* Sc$_{3}$Si$_{5}$ in Fdd2, orthorhombic: DFT-r2SCAN CIELAB lightness 78, a* value 0.00, yellowness (b*) 1, C* (CIELAB color) 1
* Ir$_{3}$ScB$_{3}$ in P6$_{3}$/m, hexagonal: DFT-r2SCAN CIELAB lightness 75, a* value -1, yellowness (b*) -4, C* (CIELAB color) 4
* GaPd$_{2}$Mg$_{3}$ in P4/mmm, tetragonal: DFT-r2SCAN CIELAB lightness 90, a* value -5, yellowness (b*) 7, C* (CIELAB color) 8
* Ni2ZrSi in Cmcm: DFT-r2SCAN CIELAB lightness 79, a* value 0.00, yellowness (b*) 2, C* (CIELAB color) 2
* BiIn$_{2}$Te in Cmcm, orthorhombic: r²SCAN+rVV10 CIELAB lightness 81, a* value -3, yellowness (b*) 3, C* (CIELAB color) 5
* CuIr$_{4}$Rh$_{5}$ in P4/mmm, tetragonal: DFT-r2SCAN CIELAB lightness 91, a* value -1, yellowness (b*) 2, C* (CIELAB color) 2
* Ga$_{3}$Pd$_{2}$Ca$_{2}$ in C2/m, monoclinic: DFT-r2SCAN CIELAB lightness 79, a* value 0.00, yellowness (b*) 4, C* (CIELAB color) 4
* Sn$_{3}$RuLa in I4mm, tetragonal: DFT-r2SCAN CIELAB lightness 77, a* value -1, yellowness (b*) 6, C* (CIELAB color) 6
* Y5InTe4 in I4/m: r²SCAN+rVV10 CIELAB lightness 66, a* value 0.00, yellowness (b*) 9, C* (CIELAB color) 9
* LiCu2Sn in P63/mmc: DFT-r2SCAN CIELAB lightness 66, a* value 6, yellowness (b*) -10, C* (CIELAB color) 12
* Au$_{5}$Ag$_{3}$ in Cmmm, orthorhombic: DFT-r2SCAN CIELAB lightness 92, a* value 0.00, yellowness (b*) 38, C* (CIELAB color) 38
* Sn$_{2}$PdIrLa in P2$_{1}$/m, monoclinic: DFT-r2SCAN CIELAB lightness 72, a* value 3, yellowness (b*) 5, C* (CIELAB color) 6
* LaAlSi in I41md: DFT-r2SCAN CIELAB lightness 73, a* value 4, yellowness (b*) 1, C* (CIELAB color) 4
* SnCd$_{2}$Li$_{4}$ in R$\bar{3}$m, rhombohedral: DFT-r2SCAN CIELAB lightness 71, a* value 15, yellowness (b*) 2, C* (CIELAB color) 16
* AuRuNb$_{2}$ in I4/mmm, tetragonal: DFT-r2SCAN CIELAB lightness 84, a* value -2, yellowness (b*) 4, C* (CIELAB color) 5
* InAu$_{8}$Ag$_{4}$ in Pmm2, orthorhombic: DFT-r2SCAN CIELAB lightness 90, a* value 1, yellowness (b*) 20, C* (CIELAB color) 20
* AuPdCo in P4/nmm, tetragonal: DFT-r2SCAN CIELAB lightness 84, a* value 1, yellowness (b*) 6, C* (CIELAB color) 6
* GaHf$_{2}$ in P6$_{3}$/mmc, hexagonal: DFT-r2SCAN CIELAB lightness 75, a* value 1, yellowness (b*) -2, C* (CIELAB color) 2
* Au$_{6}$AgPd in P4/mmm, tetragonal: DFT-r2SCAN CIELAB lightness 81, a* value 3, yellowness (b*) 7, C* (CIELAB color) 7
* TiCoPtAl in F-43m: DFT-r2SCAN CIELAB lightness 77, a* value -5, yellowness (b*) 1, C* (CIELAB color) 5
* Zn$_{4}$PdNi$_{3}$ in R$\bar{3}$m, rhombohedral: DFT-r2SCAN CIELAB lightness 78, a* value 0.00, yellowness (b*) 8, C* (CIELAB color) 8
* SnGa$_{2}$Ba$_{3}$Si in Imm2, orthorhombic: DFT-r2SCAN CIELAB lightness 72, a* value -1, yellowness (b*) -2, C* (CIELAB color) 2
* BaAl2Ge2 in I4/mmm: DFT-r2SCAN CIELAB lightness 74, a* value -2, yellowness (b*) -5, C* (CIELAB color) 5
* Mg4AlB10 in P6/mmm: DFT-r2SCAN CIELAB lightness 71, a* value 2, yellowness (b*) 6, C* (CIELAB color) 6